Calculated properties

Ti2Cu4GaAl [P4/mmm] / r2SCAN / volume: 13.3 Å³ per atom
Y2InN [Cmcm] / r2SCAN / bulk modulus: 92 GPa
ScUS3 [Cmcm] / r2SCAN / elastic constant (C11): 162 GPa / elastic constant (C12): 50.3 GPa / elastic constant (C13): 49.8 GPa / elastic constant (C22): 124 GPa / elastic constant (C23): 61.2 GPa / elastic constant (C33): 155 GPa
SrLaInO4 [Pca2_1] / r2SCAN / shear modulus: 46.1 GPa / Young's modulus: 123 GPa / Poisson ratio: 0.33 / density: 6.15 g/cm³ / hydrostatic bulk modulus: 118 GPa / universal anisotropy index: 0.29
Ba3Ga10GeO20 [C2/m] / r2SCAN shifted to the HSE06 gap / onset of direct absorption at 1 per μm: 4.88 eV / calculated onset above band gap: 0.17 eV / onset of direct absorption at 10 per μm: 5.70 eV / direct absorption at 589 nm: 0.00 per μm / efficiency of an ideal solar cell 0.5 μm thick by direct absorption: 0.0 %
C8H11N3O6S [P-1] / r2SCAN+rVV10 / electrons per atom (filled shells, N 2p): 4.2 / band centre from the valence band top (filled shells, N 2p): -5.22 eV / electrons per atom (filled shells, S 3p): 1.5 / band centre from the valence band top (filled shells, S 3p): -6.80 eV
CsMnPuCl6 [P312] / r2SCAN+U / mean Bader basin volume (Cs): 39.9 Å³ / mean Bader basin volume (Mn): 11.5 Å³ / mean Bader basin volume (Pu): 20.7 Å³ / mean Bader basin volume (Cl): 34.4 Å³
Ca6PdBi2 [P-62m] / r2SCAN+rVV10 / resistivity times mean free path along worst axis: 113 ×10⁻¹⁶ Ω m² / spin polarisation of current: 8 %
KNaSmNbO5 [P4/nmm] / r2SCAN / distance to the next valence band: 0.40 eV
IrV5Te12 [Cm] / r2SCAN+rVV10 / magnetisation: 0.16 T / spin polarisation at Fermi level: 18 %
C9H20Cl4N4O2Si [P2_1] / r2SCAN+rVV10 / hole mass (at 7° from c): 3.6 m_e / hole mass (at 7° from the normal to the bc plane): 21 m_e
SrRuIrO6 [P312] / r2SCAN / elastic constant (C11): 225 GPa / elastic constant (C12): 135 GPa / elastic constant (C13): 60.4 GPa / elastic constant (C33): 94.3 GPa / elastic constant (C44): 37.8 GPa / elastic constant (C15): -13.1 GPa